Calculated properties

SOGGA predicts that orthorhombic CaCuBi in #62 has a lowest optical-branch frequency at the BZ center (negative for an imaginary mode) of 43.67 cm⁻¹.

PBEsol+SOC predicts that tetragonal SbPSe in #129 has a mean density of states in a window of roughly ±0.2 eV centred on EF of 0.456 states/eV per atom.

r2SCAN+rVV10 predicts that tetragonal Ti2MnFeIr2Al2 in #115 (same cell size and shape as Hf2MnFeIr2Al2) (remark: doubtful) has an orbital moment of the most magnetic element of 0.042 μ_B.

PBEsol predicts that rhombohedral CsK2Au3Sb2 in #166 (remark: doubtful) has a static εr of 16.